DFT results

When BiAgKCl5 (C2/c) is calculated with r2SCAN+rVV10, the electron mass parallel to the c-axis is 0.40 mₑ, the m_e* (⊥ bc) is 10 mₑ and the effective electron mass in the b direction is 43 mₑ.

When C4H4O2 (P-1) is calculated with r2SCAN+rVV10, the effective electron mass at 17° to the b* axis is 2.5 mₑ, the electron effective mass in a direction tilted 18 degrees from the a axis is 7.2 mₑ and the electron effective mass at 2° from the c axis is 19 mₑ.

We ran r2SCAN+rVV10 on Cs2Te3 (Cmc21) and found that its electron mass parallel to the a-axis is 0.23 mₑ, its electron mass parallel to the c-axis is 0.43 mₑ and its effective electron mass in the b direction is 4.8 mₑ.

When Sr3Mn2PuO9 (C2/m) is calculated with r2SCAN+U, the m_e* along [10−1] is 0.21 mₑ, the effective mass of electrons at an angle of 18° to [101] is 22 mₑ and the effective electron mass in the b direction is 43 mₑ.

We ran r2SCAN+rVV10 on LuCmSe3 (Cmcm) and found that its electron mass parallel to the a-axis is 0.35 mₑ, its electron mass parallel to the c-axis is 0.76 mₑ and its effective electron mass in the b direction is 0.90 mₑ.

When KNa2AgBr4 (Cmcm) is calculated with r2SCAN+rVV10, the electron mass parallel to the a-axis is 0.35 mₑ, the electron mass parallel to the c-axis is 0.41 mₑ and the effective electron mass in the b direction is 0.42 mₑ.

We ran r²SCAN on dysprosium iodate (P21/c) and found that its effective mass of electrons at an angle of 20° to [101] is 2.5 mₑ, its effective electron mass in the b direction is 3.7 mₑ and its effective mass of electrons at an angle of 14° to [10−1] is 5.8 mₑ.

We ran r²SCAN on Cd2SiO4 (Fddd) and found that its electron mass parallel to the c-axis is 0.29 mₑ, its electron mass parallel to the a-axis is 0.34 mₑ and its effective electron mass in the b direction is 0.35 mₑ.

When Cs3Sb2I9 (P63/mmc) is calculated with r2SCAN+rVV10, the ab-plane effective electron mass is 0.27 mₑ and the electron mass parallel to the c-axis is 1.1 mₑ.

We ran r2SCAN+rVV10 on PdBa3As2 (Pnma) and found that its effective electron mass in the b direction is 0.43 mₑ, its electron mass parallel to the c-axis is 0.45 mₑ and its electron mass parallel to the a-axis is 1.4 mₑ.

We ran r2SCAN+rVV10 on PtSrCl6 (R-3m) and found that its ab-plane effective electron mass is 0.60 mₑ and its electron mass parallel to the c-axis is 0.38 mₑ.

We ran r2SCAN+rVV10 on C9H6FNO2 (P21/c) and found that its effective mass of electrons at an angle of 23° to [101] is 8.8 mₑ, its electron effective mass in a direction tilted 31 degrees from the a axis is 10 mₑ and its effective electron mass in the b direction is 29 mₑ.

When PbHgCl4 (C2/c) is calculated with r2SCAN+rVV10, the out-of-plane (⊥ ab) electron effective mass m* is 0.44 mₑ, the electron mass parallel to the a-axis is 1.3 mₑ and the effective electron mass in the b direction is 1.4 mₑ.

When cesium trifluoromethoxide (P21/c) is calculated with r²SCAN, the effective electron mass in the b direction is 0.54 mₑ, the effective electron mass at 3° to the ab-plane normal is 0.55 mₑ and the electron effective mass in a direction tilted 3 degrees from the a axis is 0.57 mₑ.

When DyPm2Li3Te6 (C2/m) is calculated with r2SCAN+rVV10, the effective electron mass in the b direction is 0.36 mₑ, the electron mass parallel to the a-axis is 0.36 mₑ and the out-of-plane (⊥ ab) electron effective mass m* is 0.45 mₑ.

We ran r²SCAN on PuMnPbO6 (P-31c) and found that its ab-plane effective electron mass is 20 mₑ and its electron mass parallel to the c-axis is 15 mₑ.

When orthoferrite TbFeO3 is calculated with r2SCAN+U, the electron mass parallel to the a-axis is 2.1 mₑ, the electron mass parallel to the c-axis is 5.4 mₑ and the effective electron mass in the b direction is 6.7 mₑ.

We ran r²SCAN on NaHoP4O12 (P21/c) and found that its electron effective mass in a direction tilted 3 degrees from the a axis is 0.53 mₑ, its effective electron mass in the b direction is 0.55 mₑ and its effective electron mass at 3° to the ab-plane normal is 0.56 mₑ.

We ran r2SCAN+rVV10 on CaLaAsSe (R3m) and found that its ab-plane effective electron mass is 0.37 mₑ and its electron mass parallel to the c-axis is 0.35 mₑ.

When WInOF2 (P4/mmm) is calculated with r2SCAN+U, the ab-plane effective electron mass is 0.60 mₑ and the electron mass parallel to the c-axis is 0.21 mₑ.

When CaB5O8(OH)·H2O (P21/c) is calculated with r2SCAN+rVV10, the electron effective mass at 2° from the c axis is 0.64 mₑ, the effective mass of electrons at an angle of 2° to the normal of the (100) plane is 0.72 mₑ and the effective electron mass in the b direction is 0.90 mₑ.

We ran r2SCAN+rVV10 on C12H10Br2N2 (P21/c) and found that its effective mass of electrons at an angle of 17° to [101] is 0.77 mₑ, its effective electron mass in the b direction is 1.1 mₑ and its effective mass of electrons at an angle of 22° to [10−1] is 20 mₑ.

We ran r2SCAN+rVV10 on YLa3Te6 (Pnnm) and found that its electron mass parallel to the c-axis is 0.29 mₑ, its effective electron mass in the b direction is 0.46 mₑ and its electron mass parallel to the a-axis is 0.61 mₑ.

When ZnRa2Sb2 (Ibam) is calculated with r2SCAN+rVV10, the electron mass parallel to the c-axis is 0.32 mₑ, the electron mass parallel to the a-axis is 0.74 mₑ and the effective electron mass in the b direction is 1.1 mₑ.

When C9H9NO5S (P-1) is calculated with r2SCAN+rVV10, the electron mass parallel to the a-axis is 2.8 mₑ and the effective mass of electrons at an angle of 13° to [011] is 25 mₑ.

When HfCa2O4 (Pbca) is calculated with r²SCAN, the effective electron mass in the b direction is 0.61 mₑ, the electron mass parallel to the a-axis is 1.2 mₑ and the electron mass parallel to the c-axis is 1.5 mₑ.

When PbTl2Rb2Br6 (C2/m) is calculated with r2SCAN+rVV10, the effective electron mass in the b direction is 0.38 mₑ, the effective electron mass at 12° to the ab-plane normal is 0.40 mₑ and the electron effective mass in a direction tilted 12 degrees from the a axis is 1.7 mₑ.

We ran r²SCAN on NaH2PO4 (P21/c) and found that its effective mass of electrons at an angle of 20° to the normal of the (100) plane is 0.51 mₑ, its effective electron mass in the b direction is 0.53 mₑ and its electron effective mass at 20° from the c axis is 0.54 mₑ.

We ran r2SCAN+rVV10 on RbH2SBr (Pmma) and found that its electron mass parallel to the a-axis is 0.44 mₑ, its electron mass parallel to the c-axis is 0.44 mₑ and its effective electron mass in the b direction is 0.53 mₑ.

We ran r2SCAN+rVV10 on C9H15N9OZn (Cc) and found that its effective electron mass in the b direction is 8.8 mₑ and its electron effective mass in a direction tilted 10 degrees from the a axis is 9.5 mₑ.

We ran r²SCAN on LiTmSiO4 (Pnma) and found that its electron mass parallel to the a-axis is 0.52 mₑ, its effective electron mass in the b direction is 0.54 mₑ and its electron mass parallel to the c-axis is 0.56 mₑ.

When Ca4O3(OH)2 (P-3m1) is calculated with r2SCAN+rVV10, the ab-plane effective electron mass is 0.67 mₑ and the electron mass parallel to the c-axis is 3.4 mₑ.